Computed values

hcp Li ((112̄0)-plane biaxial strain: +2.4%) was studied in optB88-vdW, where its lowest zone-centre optic mode frequency (negative when imaginary) equals 124.7 cm^-1.
HfVSe4 (P4/mmm) was studied in LDA, where its max. atomic spin moment m_s equals 1.880 μB.